DFT results

lime (CaO), (001) face, 7.2 Å film | HSE06@PBE | ionization potential 5.3 eV
scandium tantalate (I4₁md), (110) face, 4.8 Å film | DFT-PBEsol | calculated smallest direct gap 4.349 eV
GeSb2Se4 (R3m), neutral Ge vacancy, 28-atom cell | DFT-PBEsol | calculated widest gap near the Fermi level 0.239 eV | calculated gap between filled and empty levels 0.000 eV
Ti2CN (R-3m), neutral C vacancy, 28-atom cell, from the pure elements | PET-OMat-S (machine-learned potential) | defect formation energy 0.9 eV
aluminum arsenide, film with its surfaces parallel to the (110) planes, about 10 Å thick, with P for the outermost As | HSE06+D3(BJ) | electron affinity 4.4 eV
Cd₃F₂Br₄ (I4/mmm) | DFT-PBEsol | energy of formation -1.2 eV per atom
Bi₃SbSeTe₅ (Cm), free-standing 2D crystal, 2 layers | HSEsol (remark: doubtful) | ionization potential 5.5 eV
TiSTe (P3m1), sheet, 1 layer | DFT (LDA) (remark: doubtful) | work function 4.9 eV
BiSc₃Se₂Te₃S, neutral Se vacancy (V_{Se}) (next to 2 Bi and 4 Sc) in a sheet, 20-atom cell | DFT-PBE (remark: doubtful) | electron affinity 4.8 eV
zinc-blende cadmium selenide | DFT-PBEsol | shear modulus (Hill average) 15.32 GPa | Young's modulus (Hill average) 41.84 GPa | elastic constant C11 63.52 GPa | elastic constant C12 46.17 GPa | elastic constant C44 22.41 GPa | Poisson's ratio (Hill average) 0.366 [measured: CdSe (F-43m): Young's modulus = 53 GPa (film, on GaSb (211)B substrate, nanoindentation); CdSe (P63mc): shear modulus = 15.3 GPa, Poisson's ratio = 0.37]
Li3Al2GaO6 (P31m), (10-10) surface, 4.6 Å film | DFT-PBE | surface energy 1.1 J/m²
ordered Cd₀.₅Zn₀.₅Cl₂ (P2/m) | PBE+D3(BJ) | mean spacing of the layers 5.848 Å
WReS₄ (C2/m), free-standing 2D crystal, 2 layers | rev-vdW-DF2 | density of states within about 0.2 eV of the Fermi level 0.456 states/eV per atom
CoMgCr4O8 (F-43m), N substituting for O (next to 1 Co and 3 Cr), 12.5% N | DFT (r2SCAN) (remark: not the ground state) | net spin moment of the cell 14 μB | largest spin moment on one atom 2.899 μB
Ti₂Pd₃ (Cmcm), Ag substituting for Pd (Ag_{Pd}) (next to 4 Pd and 8 Ti), 16.7% Ag | DFT-PBEsol | density of states within about 0.4 eV of the Fermi level 0.900 states/eV per atom
PbSnSe₂Te (R3m), free-standing 2D crystal, 2 layers | DFT (LDA) (remark: doubtful) | work function 5.0 eV
Co₂NiSi₆ (I4/mmm), (100) face, 7.5 Å film | r2SCAN+rVV10 (remark: doubtful: the cell's symmetry or starting geometry may have kept it from a lower structure) | work function 5.2 eV
KLaTi₂O₆ (P4/mmm), Hf substituting for La (Hf_{La}), 1 in 4 | mBJ | largest spin moment on one atom 0.123 μB
Na2LiSb (P63mc) | DFT (LDA) | energy of formation -0.5 eV per atom
ordered Ba₀.₅Sr₀.₅Cd (Fm-3m) | DFT-PBE | energy of formation -0.3 eV per atom
Sr₂TiTaO₆ (I4/m), Nb substituting for Ta (Nb_{Ta}), 1 in 4 | DFT-PBEsol | density of states within about 0.4 eV of the Fermi level 0.209 states/eV per atom
RhCuAl₄ (I422) | DFT-PBE | density of states within about 0.4 eV of the Fermi level 0.421 states/eV per atom
PtMo₃Te₂Se₆ (Pm) | DFT-PBE | density of states within about 0.4 eV of the Fermi level 0.318 states/eV per atom
InGaAl₂Se₆ (R3) | DFT-PBEsol | density 5.439 g/cm³ | mean distance to the nearest neighbour 2.543 Å | lattice constant a 6.540 Å | lattice constant c 17.61 Å | mean distance from In to its 6 nearest neighbours 2.737 Å | mean distance from Ga to its 6 nearest neighbours 2.595 Å